First-principles data

Crystal  System  Functional  Remark  Result
oxygen vacancy near the HfO2/GaN(0001) interface  3.7 Å into the amorphous HfO2 from interface 1, the Ga face, (0001), of GaN against HfO2, at a site bonded to 3 Hf  HSE06 hybrid DFT  one site in one model  M_tot (spin) for charge state +1 1 μB; minimum Hf–Hf distance across the vacancy (q = +1) 3.61 Å; largest atomic Hirshfeld spin population, on Hf, charge state +1 0.33 μB
interstitial O defect in the near-interface region of a SiO2/4H-SiC(1-100) stack  1.8 Å into the 4H-SiC from interface 2, bonded to 1 C + 1 Si at charge +2, bonded to 3 Si at charge -2  HSE06 hybrid DFT  one site in one model  M_tot (spin) for charge state +2 0.00 μB; shortest bond length of the O atom, to C, charge state +2 1.407 Å; IAO charge of the O atom, charge state +2 -0.60 e
O-deficient site (V_O) with added S close to the a-HfO2/a-In2O3 interface  0.0 Å into the amorphous HfO2 from interface 1  HSE06 hybrid DFT  one site in one model  M_tot (spin) for charge state +1 1 μB; shortest bond length of the S atom, to In, charge state +1 2.510 Å; IAO charge of the S atom, charge state +1 -0.21 e; largest atomic Hirshfeld spin population, on S, charge state +1 0.40 μB
V_O–2H complex near the interface of a-ZrO2 on a-Al2O3  0.1 Å into the amorphous Al2O3 from interface 1  HSE06 hybrid DFT  one site in one model  M_tot (spin) for charge state +2 0.00 μB
O-deficient site (V_O) with added N close to the a-Al2O3/a-InGaZnO4 interface  1.5 Å into the amorphous InGaZnO4 from interface 1  HSE06 hybrid DFT  one site in one model; the passivant doesn't stay bonded at the defect; its depth differs with its charge  M_tot (spin) for charge state +5 0.00 μB; shortest bond length of the N atom, to O, charge state +5 1.230 Å; IAO charge of the N atom, charge state +5 0.35 e
Se-substituted N dangling bond (two Si and one Ga back-bond) near the interface of Si3N4 grown on the polar faces of Al0.25Ga0.75N  1.3 Å into the amorphous Si3N4 from interface 1, the metal face, (0001), of Al0.25Ga0.75N against Si3N4  HSE06 hybrid DFT  one site in one model  M_tot (spin) for charge state 0 0.00 μB; shortest bond length of the Se atom, to Si, charge state 0 2.202 Å; IAO charge of the Se atom, charge state 0 -0.10 e
O vacancy with added H and F near the interface of SiO2 on Si0.75Ge0.25(001) strained to Si  0.3 Å into the Si0.75Ge0.25 from interface 1  HSE06 hybrid DFT  one site in one model  M_tot (spin) for charge state 0 0.00 μB